Within rev-vdW-DF2 on r2SCAN+rVV10 geometries, the reaction Si-N + NH3 → Si-NH2 + H-N of one molecule with one Si-N bond in amorphous Si3N4 (at one 1.74 Å bond picked as typical, with the attacked Si bonded to 4 N, and the leaving N to 3 Si at angles of 109° and 130° to the bond) (remark: barely checked against measurements; a learned potential made the glass; other bonds change too; probably about 0.2 eV too low, to judge by coupled cluster on molecules; includes the molecule's move from another atom, where it may react more easily; the attacked bond doesn't fully break; a higher saddle may lie on the way) is found to have an activation energy relative to the molecule's lowest-energy state next to the bond of 1.28 eV.